First-principles data

[DFT (r2SCAN)] amorphous phase of In-Ga-Zn-O with 2:2:1 cation stoichiometry, Ga atom (bonded to 5 O; 2.67 Å from the defect) at interstitial H (charge -1; as a hydroxyl; nearest metals Ga at 2.7 Å, Zn at 2.7 Å, In at 2.9 Å, In at 2.9 Å and In at 3.1 Å) (remark: such values missed their lab check; a learned potential made the glass; metals trap two of the electrons, and in HSE06 such forms are almost never as stable as charge +1): NQCC C_Q for Ga-71 = 14.2 MHz, quadrupolar asymmetry = 0.60
[HSE06 on r2SCAN geometries] amorphous phase of In-Ga-Zn-O with 1:3:2 cation stoichiometry, Ga atom (bonded to 4 O at 1.83 to 1.90 Å) (the lower in coupling of 2 such), defect-free quenched configuration #1 (remark: such values missed their lab check; a learned potential made the glass): NQCC C_Q for Ga-71 = -23.0 MHz
[HISS + one-dimensional multiphonon theory with HSE06 coupling] corundum (Al2O3), carbon interstitial (C_i), total spin moment of 1 μB in the +1 charge state and 0 μB in the 0 charge state, with a metastable structure in the +1 charge state (remark: one charge is never the lowest (negative U); depends on where the coupling is taken; such values missed their lab check badly, and real capture can be far faster): hole trapping cross-section at room temperature, direct multiphonon mechanism, trap charge 0 before capture = 2.6e-24 cm²
[r2SCAN+rVV10] bare Cu(111), reaction C6H9* + H2O → hexyne + OH* at a full inhibitor layer of 3-hexyne (bound by hexyne → C6H9* + ½ H2; 2.7 per nm²), 1.48 nm² cell: partial charge of the reacting O atom at the transition state from Bader analysis = -1.15 e, partial charge of the reacting H atom at the transition state from Bader analysis = 0.46 e
[optB88-vdW//rev-vdW-DF2] reaction Al(hfac)* → Al* + hfac* on Ir(111), hfac: hexafluoroacetylacetonate (remark: this method puts whole depositions too far uphill): surface reaction energy ΔE, each adsorbate in its own cell = 1.40 eV
[rev-vdW-DF2] solid gallium acetylacetonate (Ga(acac)3), P21/c molecular solid, 4 f.u. in each primitive cell, hypothetical packing borrowed from the analogous aluminum compound: calculated density = 1.515 g/cc, lattice parameter along the unique axis = 7.422 Å
[r2SCAN+rVV10] 6-cation-layer brookite TiO2(100) slab in vacuum, planes indexed using lattice constants 9.2, 5.4, 5.1 Å, surface oxygen replaced by NH, 1 on each face of the 28 Å² cell (remark: not checked against measurements): cation layer 1–2 spacing (surface layer = 1, avg. of both sides) = 2.286 Å, cation layer 2–3 spacing (surface layer = 1, avg. of both sides) = 2.219 Å, cation layer 3–4 spacing (surface layer = 1, avg. of both sides) = 2.342 Å
[DD-RSH-CAM] wurtzite CdSe (space group P6_3mc), substitutional phosphorus on the selenium site (P_Se) (remark: spin-orbit coupling matters here, and is left out; a charge may not be stable; an unsure finite-size correction; a lower state may be missing; this method missed its lab check): (5+/3+) charge transition level above the VBM = 0.07 eV, (5+/3+) charge transition level below the CBM = 2.03 eV
[rev-vdW-DF2] MoO2* → MoO* + O* on Mo(110) precovered with 10.7 O/nm², slab area 1.12 × 10⁻¹⁴ cm² per cell (remark: this method missed its lab check on clean surfaces' barriers; the layer rearranges into a higher form than its reference, and a lower one may exist; an adsorbed state may be short-lived; the layer has a lower arrangement that the search missed; the barrier may be too high, as the path starts above the reactants' lowest state; the saddle has no imaginary mode on a rigid slab; the barrier may be too low, as DFT didn't follow the whole path): reverse reaction barrier with respect to separately adsorbed products = 1.54 eV
[r2SCAN ΔSCF on r2SCAN+rVV10 geometries] bare Ru(0001), surface Ru atom (bonded to 9 Ru, and to Br of the adsorbate; level with the adsorbate-free surface's top heavy atom; one of 4 alike) beside intact adsorbed HfBr4, coverage 0.99 per nm² (remark: its lab check passed, but had no case like this): Fermi-referenced Ru 3d5/2 XPS binding energy calibrated to a single measured peak = 279.61 eV, Ru 3d5/2 relative binding energy (substrate line set to zero) = -0.39 eV, initial-state contribution to the Ru 3d5/2 core-level shift relative to the substrate peak = -0.32 eV, relaxation contribution to the Ru 3d5/2 chemical shift with respect to the substrate peak = -0.07 eV
[r2SCAN with semicore states] amorphous In-Ga-Zn oxide (In:Ga:Zn = 2:1:2), O atom (bonded to 2 In and 2 Zn at 1.98 to 2.12 Å), defect-free, quenched sample 2 (remark: such values missed their lab check; a learned potential made the glass): C_Q(¹⁷O) = 3.13 MHz
[optB88-vdW//rev-vdW-DF2] reaction Mo(CO)6* → Mo(CO)5* + CO* on Si-terminated tetragonal MoSi2(112) precovered with 15.7 Si per nm², slab area 1.65 × 10⁻¹⁴ cm² per cell (remark: the same calculation in rev-vdW-DF2 missed its lab check on clean surfaces' barriers; the barrier may be far too high, as the path may not begin at the reactant's lowest pose; the surface itself rearranges; the layer rearranges into a lower form than its reference; the search may have missed a lower arrangement of the layer; the layer is metastable; the barrier may be far too high, as the top wasn't joined to the reactant; no saddle, as the path falls straight to the products): E_max(proposed path) − E(gas-phase reactant) = -0.91 eV
[RPBE + transition-state theory with r2SCAN vibrations] LaSi2 (space group I4_1/amd), lanthanum self-interstitial (La_i) (remark: the same calculation in r2SCAN missed its lab check on diffusion in compounds; its lowest form is La on Si's site plus Si interstitial; a lower path may exist): log10(D_defect,c / cm² s⁻¹) at 300 °C = -13.7
[LAK with a full core hole on r2SCAN geometries] amorphous InGaZnO4 with a low mass density of 5.53 g cm⁻³, O atom (neighbours Ga at 1.87 Å (which has 4 O), In at 2.15 Å (5 O), In at 2.19 Å (5 O); 2.86 Å from the defect) at an O vacancy (charge 0; the missing O was bonded to 3 In; nearest metals In at 1.8 Å, In at 2.3 Å, In at 2.3 Å, Ga at 3.6 Å and Zn at 3.6 Å), broadening = 1 eV, energy calibrated to expt. ZnO peak (remark: such values missed their lab check; a learned potential made the glass): O K-edge absorption onset at a cross section of 0.25 Mb = 531.03 eV, center of gravity of the O K-edge absorption from 528 to 548 eV = 538.22 eV, X-ray absorption peak energy Ep (O K edge, 1st of 3 peaks) = 532.5 eV, absorption peak position E_peak at the O K edge (peak 2 of 3) = 535.0 eV, O K-edge XAS peak energy E_peak (3rd of 3) = 538.8 eV
[r2SCAN+rVV10] polar orthorhombic (Pca21) Hf0.5Zr0.5O2 with Ta on 6.25% of the cation sites and N on 3.12% of the anion sites, stress-free, one quasi-random Hf15Zr15Ta2O62N2 cell, uniform polarization reversal with oxygen crossing the cation planes, through Pbcm: transition-state cell volume normalised by the number of cation sites = 32.68 Å³, calculated energy gap (at the transition state) = 3.91 eV
[transition-state theory on r2SCAN+rVV10 (no better than guessing on published processes)] bare TiN(100) substrate compared with an amorphous Si3N4 substrate exposing 4.3 NH2 and 4.3 NH sites per nm², initial uptake of bis(ethylcyclopentadienyl)ruthenium after the inhibitor bis(dimethylamino)dimethylsilane (100 Pa; a layer with a one-molecule gap in each cell wherever it stays), precursor supplied at 10 Pa (remark: this method missed its lab check on sticking probabilities; first steps on ideal surfaces, not a film's selectivity; one patch of a glass that a learned potential made; the limits are for a further step that takes 1 s or no time; the slab has a lower form; this approach missed its lab check on selectivity; uptake on Si3N4 is rough; uptake on TiN(100) is rough): lower limit of lg(r_TiN(100)/r_Si3N4) at 350 °C = 11.4, upper limit of log10 of the uptake rate on TiN(100) over that on Si3N4 at 350 °C = 15.0
[r2SCAN (VASP)] SiC (space group P63mc), interstitial Cu at the single Shockley stacking fault (3,1) on (0001), 4H polytype, Zhdanov numbers counted towards the Si face, charge +1, relative to its lowest site in the bulk on the polar fault's lower-energy side (remark: not checked against measurements; uncertain by about 0.005 eV from the potential step across the fault): E_site (0.3 Å from the fault midplane toward the cation face, neighbors: 4 C) = 0.045 eV, site energy at 0.3 Å from the fault center toward the anion face, next to 4 Si and 6 C = 1.631 eV, site energy E_site for a position adjacent to 4 C and offset 2.2 Å from the middle of the fault toward the anion-polar face = 0.014 eV, site energy at 2.8 Å from the fault center toward the anion face, next to 4 Si and 6 C = 1.641 eV, E_site (2.9 Å from the fault midplane toward the cation face, neighbors: 3 C) = 0.379 eV, site energy E_site for a position adjacent to 3 C and offset 4.7 Å from the middle of the fault toward the anion-polar face = 0.324 eV
[r2SCAN+rVV10] Br adsorbed on clean Al(111), coverage 7.3 nm⁻², periodic surface cell, 0.83 nm² in area (remark: a rebuilt layer, which a real surface needn't reach): average Bader charge, before surface modification, on surface Al atoms that receive 1 added Br = 0.01 e, mean QTAIM (Bader) atomic charge of surface Al in the modified surface, 1 added Br attached = 0.38 e, average initial length of the Al–Al back bonds left unbroken by the modification, for surface Al atoms that bond to 1 added Br = 2.834 Å, ⟨d(Al–Al)⟩ of the intact back bonds after modification for surface Al bonded to 1 of the added Br atoms = 2.845 Å
[DFT (r2SCAN)] amorphous phase of In-Ga-Zn-O with 4:2:3 cation stoichiometry, O atom (bonded to 2 In and 1 Zn; 2.94 Å from the defect) at interstitial H (charge -1; as a hydroxyl; nearest metals In at 2.4 Å, In at 2.5 Å, Ga at 2.9 Å, Ga at 2.9 Å and In at 3.1 Å) (remark: such values missed their lab check; a learned potential made the glass; it may ionize in a larger cell; metals trap two of the electrons, and in HSE06 such forms are almost never as stable as charge +1; includes a lasting rearrangement of the glass): C_Q(¹⁷O) = 5.05 MHz, quadrupolar asymmetry = 0.42
[r2SCAN+rVV10] SiOCH model surface of methylated a-SiO2 (2.8 Si-CH3/nm², 1.4 OH/nm²), reaction Hthd → thd* + H* (by O-H scission, opening one of the surface's Si-O bonds; Hthd = 2,2,6,6-tetramethyl-3,5-heptanedione (enol)), 1.45 nm² of surface per supercell (remark: one patch of a glass that a learned potential made; the slab may have a lower form): partial charge of the reacting Si atom at the transition state from Bader analysis = 3.36 e, partial charge of the reacting H atom at the transition state from Bader analysis = 0.62 e
[a collision-limit estimate on CCSD(T)//PBE0-D3(BJ)] gas-phase reaction SiPhF3 → SiF3 + Ph (remark: not checked against measurements): upper-bound log10 k(p→∞) at 200 °C, with k in s⁻¹ = -31.7, upper-bound log10 k(p→∞) at 300 °C, with k in s⁻¹ = -22.8, upper-bound log10 k(p→∞) at 400 °C, with k in s⁻¹ = -16.6
[HSE06 ΔSCF on r2SCAN+rVV10 geometries] clean monoclinic ZrO2(-111) surface, O atom (bonded to H and C, and to Zr of the surface; donating an H bond to O) of intact adsorbed EtOH, coverage = 0.75/nm2 (remark: its lab check passed, but had no case like this): O 1s BE (vs. E_vac of the adsorbate-free surface, one-point calibration to experiment) = 537.70 eV, O 1s relative binding energy (substrate line set to zero) = 2.52 eV
[ωB97M-V/SMD//B3LYP-D4 with 12 explicit outer waters plus a DLPNO-CCSD(T) correction found without them] ionization of the monoanion [TeOF(OH)4]⁻ to the dianion [TeO2F(OH)3]²⁻ and H⁺ in aqueous media (remark: the same calculation in ωB97M-V/SMD missed its lab check; the method's mean absolute error on like measurements is 1.9 log units): pKa (25 °C) = 8.2
[rev-vdW-DF2] the reaction MoCl4* + SiI3* → MoCl3* + SiClI3* on Si-terminated Mo3Si(110): Mo–Cl distance in the transition state, breaking bond = 3.03 Å, Cl-Si bond length in the transition state (forming bond) = 2.52 Å, magnitude of the imaginary vibrational wavenumber at the saddle point, slab kept rigid = 63 cm^-1, net adsorbate charge at the transition state from Bader analysis = -1.32 e, zero-point vibrational energy correction to the forward reaction barrier = -0.01 eV